Computed values

Zr2HfAl4C6 [R-3m, rhombohedral]
functional: r²SCAN+SOC
electronic density of states near the Fermi level (within about 0.4 eV): 0.145 states/eV per atom

NbTa11 [Cmmm, orthorhombic]
functional: PBEsol
electronic density of states near the Fermi level (within about 0.4 eV): 1.316 states/eV per atom
G_VRH: 68.74 GPa
Young's modulus (Voigt–Reuss–Hill average): 185.5 GPa
isotropic Poisson ratio (VRH): 0.349
longitudinal wave speed c_L in a polycrystal: 4.267 km s⁻¹
polycrystalline shear wave velocity: 2.053 km s⁻¹

PtPdAgGa [P4mm], Al substituting for Ga, 1 in 8
functional: HSEsol
electronic density of states near the Fermi level (within about 0.4 eV): 0.199 states/eV per atom

ZnRh3Nb2 [P4/mmm, tetragonal], neutral niobium monovacancy, 24-atom cell
functional: PBEsol
electronic density of states near the Fermi level (within about 0.4 eV): 0.661 states/eV per atom

Pd2Se3 [R-3c], S substituting for Se, 1 in 24
functional: r²SCAN+SOC
electronic density of states near the Fermi level (within about 0.4 eV): 0.512 states/eV per atom

ZnCo6Ti5 [Immm, orthorhombic]
functional: PBEsol
electronic density of states near the Fermi level (within about 0.4 eV): 0.888 states/eV per atom
spin polarisation in the vicinity of the Fermi level: 16.26 %
G_VRH: 69.84 GPa
Young's modulus (Voigt–Reuss–Hill average): 185.7 GPa
largest local magnetic moment (spin contribution): 0.656 Bohr magnetons
isotropic Poisson ratio (VRH): 0.329

Ni3Pt3Hf2 [P63/mmc, hexagonal]
functional: rVV10
electronic density of states near the Fermi level (within about 0.4 eV): 0.218 states/eV per atom

Rh5Sc2P2 [P4/mmm, tetragonal], neutral antisite phosphorus on the rhodium sublattice (14-fold site), 36-atom cell
functional: LDA
electronic density of states near the Fermi level (within about 0.4 eV): 0.435 states/eV per atom

In2AlSb3 [Pmmn]
functional: HISS
electronic density of states near the Fermi level (within about 0.4 eV): 0.247 states/eV per atom

AgMoCl6 [R-3, rhombohedral]
functional: r2SCAN
electronic density of states near the Fermi level (within about 0.4 eV): 0.412 states/eV per atom
spin polarisation in the vicinity of the Fermi level: 98.47 %
largest local magnetic moment (spin contribution): 1.014 Bohr magnetons

Sn2Cu5Sc [P4/mmm, tetragonal], niobium on the scandium site, 1 in 4
functional: PBEsol
electronic density of states near the Fermi level (within about 0.4 eV): 0.308 states/eV per atom

AuBaGe [P63/mmc, hexagonal], zinc on the gold site, 1 in 8
functional: r2SCAN
electronic density of states near the Fermi level (within about 0.4 eV): 0.666 states/eV per atom